First-principles data

We ran LDA on TlInP₂ (thallium indium phosphide) [P4/mmm, No. 123] and found that its average volume per atom is 22.2 Å³/atom.
We ran PBEsol on CrNbN2 [R-3m] and found that its average volume per atom is 9.4 Å³/atom.
When ordered W₀.₅Mo₀.₅Te₂ [Cm, No. 8] ((100) biaxial strain, ε = -1%) is calculated with rev-vdW-DF2, the average volume per atom is 25.5 Å³/atom.
When Na4MoWO8 [F-43m] is calculated with PBEsol, the average volume per atom is 13.5 Å³/atom.